{"compound": "HfSnPtSe6", "space_group": "Cm, monoclinic", "system": "2D slab, number of layers: 1", "method": "rVV10", "CBM depth below vacuum [eV]": 5.01}